Calculated properties

rev-vdW-DF2 gives monolayer PtS2 on a polar monolayer of α-In2Se3-type Al2Te3 (2×2 on √3×√3 cells, rotated by 30°, the polar layer strained to fit, the polar layer's dipole towards PtS2, which lies on its fourfold side) (remark: not checked against measurements; rough, as the gap is nearly or fully closed) an electrostatic potential step (vacuum above minus below) of 0.885 V.
rev-vdW-DF2 gives monolayer GaSe-type AlSe on a polar monolayer of α-In2Se3-type Ga2Se3 (1×1 on 1×1 cells, the polar layer strained to fit, the polar layer's dipole away from GaSe-type AlSe, which lies on its sixfold side) (remark: not checked against measurements) an electrostatic potential step (vacuum above minus below) of -1.000 V.